* vitreous GeSe<sub>2</sub>, one CO molecule, at the migration bottleneck of one glass model, centred 2.15 Å from the nearest atom before gas insertion, tightest contact 3.03 Å from guest C to host Se: rev-vdW-DF2 on r2SCAN+rVV10 geometries (remark: not checked against measurements; a learned potential made the glass) bottleneck energy of the easiest permeation path through the glass, relative to the permeant in vacuum 0.49 eV, energy barrier for diffusion along the easiest path through the glass (highest point minus lowest-energy site) 0.76 eV
* vitreous As<sub>2</sub>Se<sub>3</sub>, one H2 molecule, at the migration bottleneck of one glass model, centred 1.98 Å from the nearest atom before gas insertion, tightest contact 2.56 Å from guest H to host Se: rev-vdW-DF2 on r2SCAN+rVV10 geometries (remark: not checked against measurements; a learned potential made the glass) bottleneck energy of the easiest permeation path through the glass, relative to the permeant in vacuum 0.50 eV, energy barrier for diffusion along the easiest path through the glass (highest point minus lowest-energy site) 0.53 eV
* vitreous LaAlO<sub>3</sub>, one Kr atom, at the migration bottleneck of one glass model, centred 1.93 Å from the nearest atom before gas insertion, tightest contact 2.66 Å from guest Kr to host O: PBE0-D3(BJ) on r2SCAN+rVV10 geometries (remark: not checked against measurements; a learned potential made the glass; bonds of the glass change) bottleneck energy of the easiest permeation path through the glass, relative to the permeant in vacuum 3.17 eV, energy barrier for diffusion along the easiest path through the glass (highest point minus lowest-energy site) 2.00 eV
* amorphous MgAl2O4, one triplet O2 molecule, at one cell's bottleneck, in a ring of 5 Al and 5 O atoms, centred 1.21 Å from the nearest atom of the undisturbed glass, closest contact O to Al 2.15 Å: r2SCAN+rVV10 (remark: not checked against measurements; a learned potential made the glass; bonds of the glass change; the search can miss sites where the gas takes an electron or reacts; for the intact gas, which may also react with the glass; the gas is partly an ion, which semilocal DFT favours; a lower path may be missing) bottleneck energy of the easiest permeation path through the glass, relative to the permeant in vacuum 3.05 eV, energy barrier for diffusion along the easiest path through the glass (highest point minus lowest-energy site) 2.78 eV, ΔZPE (permeation barrier) 0.05 eV
* vitreous TiSi<sub>2</sub>O<sub>6</sub>, one He atom, at one cell's bottleneck, in a ring of 3 Ti, 4 Si and 7 O atoms, centred 2.07 Å from the nearest atom of the undisturbed glass, closest contact He to O 2.25 Å: r2SCAN+rVV10 (remark: not checked against measurements; a learned potential made the glass) bottleneck energy of the easiest permeation path through the glass, relative to the permeant in vacuum 0.25 eV, energy barrier for diffusion along the easiest path through the glass (highest point minus lowest-energy site) 0.30 eV, ΔZPE (permeation barrier) 0.04 eV
* vitreous ZnSnO<sub>3</sub>, one H2 molecule, at the migration bottleneck of one glass model, centred 1.66 Å from the nearest atom before gas insertion, tightest contact 1.68 Å from guest H to host O: PBE0-D3(BJ) on r2SCAN+rVV10 geometries (remark: not checked against measurements; a learned potential made the glass; for the intact gas, which may also react with the glass; the gas reacts beyond the saddle; the energy may include a settling of the glass; a lower path may be missing) bottleneck energy of the easiest permeation path through the glass, relative to the permeant in vacuum 1.76 eV
* amorphous SiO_x network with stoichiometry x = 1.75 (represented by Si<sub>40</sub>O<sub>70</sub>), one HF molecule: rev-vdW-DF2 on r2SCAN+rVV10 geometries (remark: not checked against measurements; the glass is a bond-switching model; in some cells one of the path's saddles is unconfirmed, so the barrier may be too low) 5-cell median of the bottleneck energy on the easiest permeation path through the glass, relative to the permeant in vacuum 0.26 eV, median migration energy E<sub>m</sub> of 5 model cells (deepest site to the peak of the lowest-barrier path across the glass) 0.66 eV
* vitreous Si<sub>2</sub>N<sub>2</sub>O, one N2 molecule, at one cell's bottleneck, in a ring of 7 Si, 5 N and 2 O atoms, centred 1.54 Å from the nearest atom of the undisturbed glass, closest contact N to O 2.27 Å: rev-vdW-DF2 on r2SCAN+rVV10 geometries (remark: not checked against measurements; a learned potential made the glass; for the intact gas, which may also react with the glass) bottleneck energy of the easiest permeation path through the glass, relative to the permeant in vacuum 4.25 eV, energy barrier for diffusion along the easiest path through the glass (highest point minus lowest-energy site) 3.55 eV
* vitreous GeS<sub>2</sub>, one CH4 molecule: rev-vdW-DF2 on r2SCAN+rVV10 geometries (remark: not checked against measurements; a learned potential made the glass; in some cells the top is approximate, as no saddle converged, or what the saddle joins is unconfirmed, or the barrier is only a lower bound for its path, or one of the path's saddles is unconfirmed, so the barrier may be too low) 5-cell median of the bottleneck energy on the easiest permeation path through the glass, relative to the permeant in vacuum 0.61 eV, median migration energy E<sub>m</sub> of 5 model cells (deepest site to the peak of the lowest-barrier path across the glass) 0.87 eV
* vitreous InGaZnO<sub>4</sub>, one Ne atom: r2SCAN on r2SCAN+rVV10 geometries (remark: not checked against measurements; a learned potential made the glass; in some cells a lower path may be missing, or the top is approximate, as no saddle converged) 5-cell median of the bottleneck energy on the easiest permeation path through the glass, relative to the permeant in vacuum 2.54 eV, median migration energy E<sub>m</sub> of 5 model cells (deepest site to the peak of the lowest-barrier path across the glass) 1.91 eV
* vitreous GeSe, one He atom, at one cell's bottleneck, in a ring of 11 Ge and 5 Se atoms, centred 2.15 Å from the nearest atom of the undisturbed glass, closest contact He to Se 2.54 Å: r2SCAN on r2SCAN+rVV10 geometries (remark: not checked against measurements; a learned potential made the glass) bottleneck energy of the easiest permeation path through the glass, relative to the permeant in vacuum 0.69 eV, energy barrier for diffusion along the easiest path through the glass (highest point minus lowest-energy site) 0.58 eV
* amorphous ZrSiO4, one triplet O2 molecule: PBE0-D3(BJ) on r2SCAN+rVV10 geometries (remark: not checked against measurements; a learned potential made the glass; the search can miss sites where the gas takes an electron or reacts; in some cells a lower path may be missing) 5-cell median of the bottleneck energy on the easiest permeation path through the glass, relative to the permeant in vacuum 2.24 eV, median migration energy E<sub>m</sub> of 5 model cells (deepest site to the peak of the lowest-barrier path across the glass) 2.17 eV
* amorphous Si<sub>46</sub>N<sub>32</sub>C<sub>26</sub>H<sub>28</sub> (SiCN:H, [H] = 21 at.%), one Ne atom, at one cell's bottleneck, in a ring of 10 Si, 7 C and 3 N atoms, centred 1.83 Å from the nearest atom of the undisturbed glass, closest contact Ne to H 1.97 Å: r2SCAN+rVV10 (remark: not checked against measurements; the glass is a bond-switching model) bottleneck energy of the easiest permeation path through the glass, relative to the permeant in vacuum 0.24 eV, energy barrier for diffusion along the easiest path through the glass (highest point minus lowest-energy site) 0.39 eV, ΔZPE (permeation barrier) 0.02 eV
* amorphous SiO2 of ordinary density, built by bond switching, one NO molecule, at one cell's bottleneck, in a ring of 7 Si and 7 O atoms, centred 2.3 Å from the nearest atom of the undisturbed glass, closest contact N to O 2.52 Å: PBE0-D3(BJ) on r2SCAN+rVV10 geometries (remark: not checked against measurements; the glass is a bond-switching model; the search can miss sites where the gas takes an electron or reacts) bottleneck energy of the easiest permeation path through the glass, relative to the permeant in vacuum 0.89 eV, energy barrier for diffusion along the easiest path through the glass (highest point minus lowest-energy site) 1.18 eV
* organosilica glass (SiCOH) with equimolar CH3 and Si (model composition Si<sub>22</sub>C<sub>22</sub>O<sub>33</sub>H<sub>66</sub>), one NO molecule, at the migration bottleneck of one glass model, centred 1.57 Å from the nearest atom before gas insertion, tightest contact 2.27 Å from guest N to host H: r2SCAN+rVV10 (remark: not checked against measurements; the glass is a bond-switching model; the search can miss sites where the gas takes an electron or reacts; what the saddle joins is unconfirmed; the top is approximate, as no saddle converged) bottleneck energy of the easiest permeation path through the glass, relative to the permeant in vacuum 0.27 eV, energy barrier for diffusion along the easiest path through the glass (highest point minus lowest-energy site) 0.51 eV, ΔZPE (permeation barrier) 0.04 eV
* vitreous HfO<sub>2</sub>, one triplet O2 molecule, at the bottleneck of one simulation cell, centered 1.52 Å from the nearest atom of the unperturbed glass, shortest guest–host contact O···O 2.11 Å: PBE0-D3(BJ) on r2SCAN+rVV10 geometries (remark: not checked against measurements; a learned potential made the glass; bonds of the glass change; the search can miss sites where the gas takes an electron or reacts; for the intact gas, which may also react with the glass; the gas only turns or shifts at the saddle; the gas is partly an ion, which semilocal DFT favours; some of the gas's spin passes to the glass; a lower path may be missing) bottleneck energy of the easiest permeation path through the glass, relative to the permeant in vacuum 4.50 eV, energy barrier for diffusion along the easiest path through the glass (highest point minus lowest-energy site) 2.55 eV
* vitreous Y<sub>2</sub>Si<sub>2</sub>O<sub>7</sub>, one H2O molecule, at one cell's bottleneck, in a ring of 4 Y, 3 Si and 7 O atoms, centred 1.3 Å from the nearest atom of the undisturbed glass, closest contact H to O 1.39 Å: r2SCAN on r2SCAN+rVV10 geometries (remark: not checked against measurements; a learned potential made the glass; bonds of the glass change; for the intact gas, which may also react with the glass; one of the path's saddles is unconfirmed, so the barrier may be too low; a lower path may be missing; the top is approximate, as no saddle converged) bottleneck energy of the easiest permeation path through the glass, relative to the permeant in vacuum 1.18 eV, energy barrier for diffusion along the easiest path through the glass (highest point minus lowest-energy site) 2.16 eV
* vitreous HfAl<sub>2</sub>O<sub>5</sub>, one Kr atom, at one cell's bottleneck, in a ring of 4 Al, 1 Hf and 5 O atoms, centred 1 Å from the nearest atom of the undisturbed glass, closest contact Kr to O 2.55 Å: PBE0-D3(BJ) on r2SCAN+rVV10 geometries (remark: not checked against measurements; a learned potential made the glass; bonds of the glass change; one of the path's saddles is unconfirmed, so the barrier may be too low; a lower path may be missing) bottleneck energy of the easiest permeation path through the glass, relative to the permeant in vacuum 6.44 eV